Calculated properties

Task: estimate the PBEsol result for MoAl4 [I4/m] (remark: without LO-TO splitting).
Answer: highest zone-center phonon 376 cm-1